Computed values

Calculations on K₂ZnO₂ [Immm, no. 71] with DFT-PBEsol yield a density ρ of 3.347 g/cm^3, a mean NN distance of 2.261 Å, a cell length a of 3.098 Å, a length of lattice vector b of 5.254 Å, a unit cell dimension c of 10.70 Å and an average nearest-neighbor distance at the 4-coordinate Zn site of 2.052 Å. In the lab, K2ZnO2 (Ibam) shows a density of 3.45 g/cm³ (single crystal, X-ray density).
Calculations on ZrWN₂ [P-6m2, no. 187] with DFT-PBEsol yield a density ρ of 11.53 g/cm^3, a mean NN distance of 2.192 Å, a cell length a of 2.927 Å, a unit cell dimension c of 5.883 Å and an average nearest-neighbor distance at the 6-coordinate Zr site of 2.346 Å.